revTPSS predicts that orthorhombic BeCdSn2Sb2As2 [Fmm2] (remark: doubtful: it includes the strain energy of another functional's geometry) has a mixing energy relative to BeCdSn2As4 and BeCdSn2Sb4 in the I-42m structure of 21.52 meV atom⁻¹.